Calculated properties

| compound | symmetry | case | theory | remark | isotropic ⁴⁷Ti hyperfine coupling a [MHz] | axial ⁴⁷Ti hyperfine coupling b (A∥ = a + 2b) [MHz] |
|---|---|---|---|---|---|---|
| rutile TiO2 | P42/mnm | Ag on Ti's site, charge -2, spin 1/2, about C2h symmetry, nucleus: Ti with 6 O at 1.85 to 2.00 Å, 3.58 Å from the atom with the most spin, mean of 4 alike | DD-PBE0 on HSE06 geometries | hardly checked against measurements for such a metal | 0.34 | -0.23 |